Simulation summary

| formula | case | functional | saddle-point volume per cation site [Å3] | c/a ratio at the transition state | calculated energy band gap (at the transition state) [eV] |
|---|---|---|---|---|---|
| wurtzite Al₀.₆₇Sc₀.₃₃N with 4.17% Zn on the cation sublattice and 4.17% O on the anion sublattice | stress-free, one quasi-random Al30Sc16Zn2N46O2 cell, uniform polarization reversal through the layered hexagonal structure | r2SCAN+rVV10 | 22.07 | 1.288 | 2.01 |